HSE06 predicts that the point defect Na_Ge in Ge4Se3S in P-1 (an ordered alloy, on the 2i site with 1 S + 2 Se neighbours at a mean 2.53 Å) (remark: not checked against measurements) has a most positive thermodynamically stable charge state of 0.00 e and a lowest stable charge state q of -1 e.

HSE06 predicts that the point defect La_Al in InAl3P4 in P-43m (an ordered alloy) (remark: a charge may not be stable) has a most positive thermodynamically stable charge state of 1 e and a lowest stable charge state q of 0.00 e.

HSE06 predicts that the point defect Fe_Ta in LiNbO3-type lithium tantalate (remark: a charge may not be stable; the carriers may be the host's own; a further charge may be stable; this method missed its lab check) has a most positive thermodynamically stable charge state of 5 e.

DD-RSH-CAM predicts that the point defect Pt_i in Ga3AlP4 in P-43m (an ordered alloy) (remark: a lower state may be missing; a charge may not be stable; this method missed its lab check) has a most positive thermodynamically stable charge state of 2 e.

r2SCAN with HSE06 band edges gives the point defect H_Se in Zn4SeS3 in P-43m (an ordered alloy) (remark: this method missed its lab check) a most positive thermodynamically stable charge state of 1 e and a lowest stable charge state q of -1 e.

DD-RSH-CAM gives the point defect Ni_Al in Al2SbAs in P-4m2 (an ordered alloy) (remark: this method missed its lab check) a most positive thermodynamically stable charge state of 0.00 e and a lowest stable charge state q of -1 e.

DD-RSH-CAM gives the point defect Mn_Al in CuAu-ordered GaAlAs2 (an ordered alloy) (remark: this method missed its lab check) a most positive thermodynamically stable charge state of 0.00 e and a lowest stable charge state q of -1 e.

r2SCAN with HSE06 band edges gives the point defect K_Al in normal spinel magnesium aluminate (remark: a further charge may be stable) a most positive thermodynamically stable charge state of 0.00 e and a lowest stable charge state q of -2 e.

HSE06 gives the point defect Ti_Bi in BiSbTe3 in P2/m (an ordered alloy) (remark: a charge may not be stable; this method missed its lab check) a most positive thermodynamically stable charge state of 1 e and a lowest stable charge state q of -1 e.

HSE06 predicts that the point defect Bi_Sb in orthorhombic antimony selenide (on the 4c site with 6 Se neighbours at a mean 2.95 Å) (remark: a charge may not be stable; a further charge may be stable) has a most positive thermodynamically stable charge state of 2 e and a lowest stable charge state q of 0.00 e.

DD-RSH-CAM gives the point defect Sn_Mg in MgZnSe2 in P-4m2 (an ordered alloy) (remark: a further charge may be stable) a most positive thermodynamically stable charge state of 2 e and a lowest stable charge state q of 0.00 e.

r2SCAN with HSE06 band edges predicts that the point defect Ni_Hf in hafnium oxide in P42/nmc (remark: a further charge may be stable; this method missed its lab check) has a most positive thermodynamically stable charge state of 6 e and a lowest stable charge state q of -4 e.

DD-RSH-CAM gives the point defect Pd_i in 1T-hafnium disulfide (remark: a lower state may be missing; a further charge may be stable; this method missed its lab check) a most positive thermodynamically stable charge state of 2 e and a lowest stable charge state q of 0.00 e.

DD-RSH-CAM gives the point defect Li_Ba in tetragonal barium titanate in P4mm (remark: the perfect host is probably unstable at 0 K; this method missed its lab check) a most positive thermodynamically stable charge state of 1 e and a lowest stable charge state q of -1 e.

r2SCAN+rVV10 with HSE06 band edges gives N on Sb's site in GaAlSb2 in P-4m2 (an ordered alloy) a most positive thermodynamically stable charge state of 0.00 e.

r2SCAN with HSE06 band edges gives the point defect Ru_Zn in cubic zinc sulfide a most positive thermodynamically stable charge state of 2 e and a lowest stable charge state q of -1 e.

r2SCAN with HSE06 band edges gives the point defect Bi_Ta in B-tantalum pentoxide in C2/c (remark: a further charge may be stable) a most positive thermodynamically stable charge state of 1 e.

HSE06 predicts that the point defect Rh_Zr in HZO in P21 (an ordered alloy) (remark: a charge may not be stable; the carriers may be the host's own) has a most positive thermodynamically stable charge state of 3 e.

r2SCAN with HSE06 band edges gives the point defect As_i in GaAl3P4 in P-43m (an ordered alloy) (remark: a charge may not be stable; a lower state may be missing; the guest may have taken a host atom's site; a further charge may be stable) a most positive thermodynamically stable charge state of 4 e.

r2SCAN with HSE06 band edges gives the point defect In_La in hexagonal lanthanum oxide (remark: a further charge may be stable; the carriers may be the host's own; a charge may not be stable) a most positive thermodynamically stable charge state of 2 e.

r2SCAN+rVV10 with HSE06 band edges predicts that the point defect Ag_i in Bi3SbTe6 in R-3m (an ordered alloy) (remark: a lower state may be missing; this method missed its lab check) has a most positive thermodynamically stable charge state of 1 e and a lowest stable charge state q of 0.00 e.

r2SCAN+rVV10 with HSE06 band edges gives vanadium (V, which isn't a vacancy) on Sb's site in stibnite Sb2S3 in Pnma (on the 4c site with 5 S neighbours at a mean 2.70 Å) (remark: a further charge may be stable; this method missed its lab check) a most positive thermodynamically stable charge state of 2 e.

r2SCAN with HSE06 band edges predicts that the point defect Sn_As in InAl3As4 in P-43m (an ordered alloy) (remark: this method missed its lab check) has a most positive thermodynamically stable charge state of 1 e and a lowest stable charge state q of -1 e.

DD-RSH-CAM predicts that the point defect Si_i in MgZn3Se4 in P-43m (an ordered alloy) (remark: a lower state may be missing; the guest may have taken a host atom's site; this method missed its lab check) has a most positive thermodynamically stable charge state of 4 e.

r2SCAN with HSE06 band edges predicts that the point defect Mg_i in Ga7AlAs8 in F-43m (an ordered alloy) (remark: a further charge may be stable; a lower state may be missing) has a most positive thermodynamically stable charge state of 2 e and a lowest stable charge state q of 0.00 e.

r2SCAN+rVV10 with HSE06 band edges gives interstitial Al in galena (PbS) in Fm-3m (remark: a further charge may be stable; a lower state may be missing; this method missed its lab check) a most positive thermodynamically stable charge state of 3 e and a lowest stable charge state q of 0.00 e.

HSE06 gives the point defect S_O in corundum (alumina) a most positive thermodynamically stable charge state of 5 e.

HSE06 predicts that Ir on Ge's site in rutile GeO2 in P42/mnm has a most positive thermodynamically stable charge state of 1 e and a lowest stable charge state q of -1 e.

DD-RSH-CAM predicts that interstitial Au in Aurivillius-phase SrBi2Ta2O9 in Cmc21 (remark: a further charge may be stable; a lower state may be missing; this method missed its lab check) has a most positive thermodynamically stable charge state of 5 e and a lowest stable charge state q of -1 e.